First-principles data

C9H11NO3 [P1], external pressure of 1 GPa; r2SCAN+D3(BJ); lowest Γ-point phonon frequency excluding acoustic modes (imaginary reported as negative): 86.06 1/cm
Ta6CuAu [P4/mmm]; PET-OMAD-S (machine-learned potential); lowest Γ-point phonon frequency excluding acoustic modes (imaginary reported as negative): 27.56 1/cm
Rb2Se5 [C2/m]; PBEsol; lowest Γ-point phonon frequency excluding acoustic modes (imaginary reported as negative): 40.76 1/cm
RbMnBiCl6 [P312]; PET-OMat-S (machine-learned potential); lowest Γ-point phonon frequency excluding acoustic modes (imaginary reported as negative): 33.56 1/cm